With DFT (r2SCAN), we obtain for Hf6Sn2Si (space group P-62m, no. 189) a field gradient Vzz (Sn) of 10.0 ×10²¹ V/m², a field gradient's asymmetry (Sn) of 0.00, a field gradient Vzz (Si) of -2.66 ×10²¹ V/m² and a field gradient's asymmetry (Si) of 0.00.

Calculations on Mg2TiRh4Ga (space group P4/mmm, no. 123) with DFT (r2SCAN) yield a field gradient Vzz (Ti) of -0.05 ×10²¹ V/m², a field gradient's asymmetry (Ti) of 0.00, a quadrupole coupling size (Ti) of 0.302 MHz, a highest NQR line (Ti) of 0.065 MHz, a field gradient Vzz (Rh) of -2.82 ×10²¹ V/m² and a field gradient's asymmetry (Rh) of 0.99.

With DFT (r2SCAN), we obtain for Sc4MgRu (space group P4/mmm) a field gradient Vzz (Mg) of -0.78 ×10²¹ V/m², a field gradient's asymmetry (Mg) of 0.00, a quadrupole coupling size (Mg) of 3.77 MHz, a highest NQR line (Mg) of 1.13 MHz, a field gradient Vzz (Ru) of 2.30 ×10²¹ V/m² and a field gradient's asymmetry (Ru) of 0.00.

With DFT (r2SCAN), we obtain for Ca5PdIn4 (space group P4/mmm) a field gradient Vzz (Pd) of -4.23 ×10²¹ V/m², a field gradient's asymmetry (Pd) of 0.00, a quadrupole coupling size (Pd) of 67.5 MHz and a highest NQR line (Pd) of 20.2 MHz.